Simulation summary

monoclinic BaSn2O3 in C2/c; DD-PBE0; calculated minimum direct band gap: 2.597 eV
tetragonal Y3TiRu4 in P4/mmm; PET-OMat-S (machine-learned potential) (remark: without LO-TO splitting); ω_max(Γ): 282 cm⁻¹
Ge6SiO8 in F-43m; r2SCAN (remark: without LO-TO splitting); ω_max(Γ): 868 cm⁻¹
cubic chromium ditelluride in Pa-3; SevenNet-0 (machine-learned potential); cell volume per atom: 25 Å³ per atom
tetragonal KGaTe2 in I4/mcm; PBEsol (remark: without LO-TO splitting); ω_max(Γ): 223 cm⁻¹
wurtzite zinc oxide in P63mc, +0.5% uniaxial strain along [1-100]; r2SCAN+D3(BJ); calculated E_gap: 1.2 eV; vs experimental value: unstrained ZnO (P63mc): band gap 3.4 eV (298 K)
tetragonal diindium pentatelluride in I4/m, -4.5% biaxial strain in the (001) plane; PBEsol (remark: doubtful); average high-frequency dielectric constant: 21.63; isotropically averaged refractive index n(λ → ∞): 4.651
rhombohedral La2TiTe in R-3m; PET-OMat-S (machine-learned potential) (remark: not the ground state); bulk modulus B: 41 GPa
BaAl4Ge2Si in P4/mmm; SG4 (remark: doubtful: it includes the strain energy of another functional's geometry); E_form: -0.2 eV atom⁻¹
orthorhombic MoNi3 in Pmmm; r2SCAN; electron-phonon resistivity at 300 K: 16 uOhm cm
tetragonal YPt2Ge2 in I4/mmm; PET-OMAD-S (machine-learned potential); E_form: -0.8 eV atom⁻¹
rhombohedral LaPd2Si in R-3m; HISS; cell volume per atom: 20 Å³ per atom
tetragonal SrMgSi in P42/mmc; r2SCAN; E_form: -0.1 eV atom⁻¹
hexagonal Ni2GaSb in P-6m2; HSE06; cell volume per atom: 15 Å³ per atom
Rb2AuBr in Fm-3m; vdW-DF-cx; lowest optical phonon frequency at Γ (imaginary shown as negative): 61.74 cm⁻¹
monoclinic scandium oxide; HSE06; a: 13.23 angstrom; b-axis lattice constant: 3.189 angstrom; lattice constant c: 7.982 angstrom; density: 4.151 g/cm3; average nearest-neighbour interatomic distance: 2.068 angstrom; interaxial angle β in the conventional cell: 100.6 deg; vs experimental value: density 4.163 g/cm³ (monoclinic)
HfSn2O6 in P-31m, +2.4% uniaxial strain along [0001], other dimensions held; LDA (remark: without LO-TO splitting); ω_max(Γ): 701 cm⁻¹
tetragonal CsKAl2Pb2 in P4mm, on the lattice of CsKIn2Pb2; r2SCAN (remark: without LO-TO splitting); ω_max(Γ): 229 cm⁻¹
tetragonal HfZrAuAg in P4mm; optB86b-vdW; DOS within ~0.2 eV of EF: 0.528 states/eV per atom; average band velocity magnitude at EF: 4.808 10⁵ m/s
rhombohedral Ga7N2P2As3 in R3m, +1.5% biaxial strain in the (0001) plane, other dimensions held; PBEsol; calculated E_gap: 0.0 eV
monoclinic Sc2InAlN4 in Pm, +2% uniaxial strain along [010], other dimensions held; HSE06; calculated minimum direct band gap: 3.167 eV
hexagonal Nb3In in P63/mmc; HSE03; calculated E_gap: 0.0 eV; vs experimental value: Nb3In (Pm-3n): band gap 0 eV (a metal, no gap)
Pb4MgS5 in R-3m, at 1 GPa; HSE06; a: 4.078 angstrom; lattice constant c: 50.69 angstrom; density: 6.915 g/cm3; average nearest-neighbour interatomic distance: 2.872 angstrom; shortest Mg nearest-neighbour distance: 2.712 angstrom; maximum first-shell Mg–neighbour separation r_max: 2.712 angstrom
cubic HfAuZnIn in F-43m; HSE06; calculated E_gap: 0.0 eV
orthorhombic CaLiAuAl in Cmc21; PBEsol; lowest optical phonon frequency at Γ (imaginary shown as negative): 58.63 cm⁻¹; electron-phonon coupling parameter: 0.368; electron MFP at 300 K: 7.464 nm
tetragonal Na2InPS4 in I-42m; r2SCAN (remark: without LO-TO splitting); ω_max(Γ): 527 cm⁻¹
tetragonal MnZnSe2 in P-4m2; HSE06; largest atomic spin magnetic moment: 4.350 μ_B
cubic TiPdNiIn in F-43m; r2SCAN; density: 8.913 g/cm3; average nearest-neighbour interatomic distance: 2.707 angstrom; a: 6.251 angstrom; average distance from the In site to its 8 nearest neighbors: 2.707 angstrom
K2CaTiS4 in P2/m; HSE06; density: 2.591 g/cm3; average nearest-neighbour interatomic distance: 2.676 angstrom; a: 6.813 angstrom; b-axis lattice constant: 3.829 angstrom; lattice constant c: 7.549 angstrom; interaxial angle β in the conventional cell: 106.6 deg
HfCl2I2 in P2/c; r2SCAN+rVV10; E_form: -1.8 eV atom⁻¹
cubic CaYCuAl in F-43m, on the lattice of CaYCuGa; r2SCAN (remark: without LO-TO splitting); ω_max(Γ): 260 cm⁻¹
rhombohedral Ge3Si2 in R-3m, +1.5% biaxial strain in the (0001) plane; Tersoff (force field); strain energy Es: 5.807 meV per atom; average in-plane stress (tensile positive): 2.819 GPa